formula, symmetry, system, method, result
ScTlSe2, "R-3m, rhombohedral", "temperature: 600, bands: hse06, carriers: electrons, doping: 19", "AMSET without the carriers' screening of phonons (r2SCAN's bands fitted to HSE06's, with spin-orbit coupling)", thermoelectric power from AMSET for 10¹⁹ electrons/cm³ at 600 K -474 μV/K
WHgBa2O6, "R-3, rhombohedral", -, DD-r2SCANH with spin-orbit coupling, calculated band gap 4.01 eV
LaRa2KO4, "Cmmm, orthorhombic", -, "r2SCAN, of the electrons alone, at long wavelengths", n 1.927; birefringence 0.051
GeWO4, "C2/c, monoclinic", -, HSE06, calculated minimum direct band gap 3.77 eV
SnPb5Y2, "Pmmm, orthorhombic", -, r²SCAN, magnetic moment 0.00 Bohr magnetons per atom
LiBrF2, "C2/m, monoclinic", -, r2SCAN+rVV10, atomic volume 13.9 Å^3/atom
GdIr4B4, P42/n, -, r²SCAN, ρ 13.99 g/cc; decomposition energy (negative if stable) -30 meV per atom; E_coh per atom 6.98 eV/atom; density of states at the Fermi level 0.23 per eV per atom
PbCaO2, "P4/nmm, tetragonal", -, r²SCAN, ρ 7.03 g/cc; E_coh per atom 4.78 eV/atom